{"compound": "monoclinic Cu₂HfSeTe₂", "space_group": "No. 12", "system": "at 300 K", "method": "r2SCAN", "phonon thermal conductivity in the a direction inside one 100 nm grain [W/(m·K)]": 1.1, "κL ∥ b (within one 100 nm grain) [W/(m·K)]": 2.4, "lattice thermal conductivity κL of an individual 100 nm crystallite along the c axis [W/(m·K)]": 0.85}
{"compound": "Ba2GeO4", "space_group": "P21/c", "method": "r2SCAN", "Frohlich constant for electrons": 2.75, "electron polaron binding energy Ep [meV]": 121, "electron polaron mass [m_e]": 0.72, "hole–LO-phonon Fröhlich coupling αh": 8.10, "average LO phonon energy [meV]": 42}